DFT results

Rb2BaSiSe4 (I-42m) / SG4 / volume 35.8 Å^3/atom
Ta-Pt compound TaPt7 (C2/m) / r2SCAN-L / calculated band gap 0.00 eV
C2H4N4 (Cc) / rVV10 / E_form 0.02 eV per atom
molybdenum zirconium vanadium selenide (Mo2ZrVSe8) (Pmm2) / r²SCAN / net spin moment 0.06 μB/atom
Zr-Pd-Ni-Al compound Zr3Pd2NiAl3 (P-62m), ε = +1% along [11-20], all other strain components zero / TPSS / electronic DOS in a window of about ±0.2 eV centered on the Fermi energy 0.491 states/eV per atom
Ba-Pt-Cd-Ga compound BaPtCdGa2 (I-4m2), constrained to the BaPtZnGa2 lattice / BLYP / electronic DOS in a window of about ±0.2 eV centered on the Fermi energy 0.634 states/eV per atom
GeCu2O4 (C2/c), biaxial ε_∥ = -0.5%, (110) plane / r²SCAN / net spin moment 0.00 μB/atom
Co-Pd compound CoPd4 (I4/mmm), uud spin arrangement / r²SCAN / net spin moment 0.25 μB/atom
C6H4ClNO (P21), at 0.5 GPa / r2SCAN+D3(BJ) / lattice parameter a 6.609 Å / cell parameter along the b axis 3.785 Å / c-axis lattice parameter 11.47 Å / crystal density 1.688 g/cm3 / mean nearest-neighbour distance 1.200 Å / shortest H–neighbor distance in the first coordination shell 1.079 Å
ScNbCN (P-6m2) / rVV10 (remark: doubtful: it includes the strain energy of another functional's geometry) / E_form -1.12 eV per atom
Hf3PtS2Se6 (P2/m) / PET-OMat-S+D3(BJ) (machine-learned potential) / isotropic shear modulus μ (Hill approximation) 27.27 GPa / Young's modulus (Voigt–Reuss–Hill average) 66.81 GPa / VRH Poisson's ratio 0.225
rubidium calcium lead bromide (Rb2CaPbBr6) (Fm-3m) / TASK / calculated smallest direct gap 5.360 eV
Pb2MnMoO6 (I4/m) / MS0 (remark: doubtful: it includes the strain energy of another functional's geometry) / E_form -1.64 eV per atom
molybdenum zinc oxide (Mo2ZnO4) (Fd-3m), ε = +1.5% along [110], all other strain components zero / r²SCAN / electronic DOS in a window of about ±0.4 eV centered on the Fermi energy 0.508 states/eV per atom / strain-induced change in total energy 1.923 meV per atom / uniaxial stress (+ tensile, − compressive) 3.985 GPa
BaRhO6Br (P312), constrained to the BaRhO6I lattice / HSE06 / calculated smallest direct gap 1.801 eV
MgAu5Ag2 (I4/mmm) / MS-B86bl (remark: doubtful: it includes the strain energy of another functional's geometry) / E_form -0.26 eV per atom
Fe-Pt-Pd-Ni compound Fe2Pt2PdNi2 (C2/m) / PBEsol / net spin moment 1.15 μB/atom
Ta-Fe-Ga compound TaFeGa5 (P4/mmm) / SOGGA / electronic DOS in a window of about ±0.2 eV centered on the Fermi energy 0.509 states/eV per atom
NaCl-type BaO / r²SCAN / lattice parameter a 5.542 Å / crystal density 5.982 g/cm3 / mean nearest-neighbour distance 2.771 Å [experiment: a = 5.523 Å (face-centred cubic), density 5.992 g/cm³ (cubic, single crystal, 298 K)]
Hg2Ge2PAs3 (C2), +1% biaxial strain in (001), no Poisson relaxation / SG4 / strain-induced change in total energy 2.087 meV per atom / mean in-plane stress (negative in compression) 1.459 GPa
W-Co-Pt-Ni compound W2CoPtNi2 (P4mm) / HSE06 / net spin moment 0.46 μB/atom
hafnium tantalum selenide (HfTaSe4) (P-3m1), biaxial ε_∥ = +1%, (0001) plane / r²SCAN / electronic DOS in a window of about ±0.2 eV centered on the Fermi energy 0.399 states/eV per atom
Pd2Au2Al (I4/mmm) / PET-OMat-S (machine-learned potential) / E_form -0.51 eV per atom
Cd5BeS5Te (P3m1) / PBEsol / isotropic shear modulus μ (Hill approximation) 8.94 GPa / Young's modulus (Voigt–Reuss–Hill average) 25.52 GPa / C11 63.13 GPa / C12 56.27 GPa / C13 45.45 GPa / C33 111.4 GPa